First-principles data

Q: What does HISS give for Zr on Si's site near the interface of Hf0.5Zr0.5O2/SiO2 on Si(001) (2.5 Å into the amorphous SiO2 from interface 4, the lower (001) face of Si against SiO2, at a site bonded to 4 O) (remark: one site in one model; shallow levels aren't counted)?
A: The equilibrium charge state for any Fermi level position in the Si gap is 0.00 e.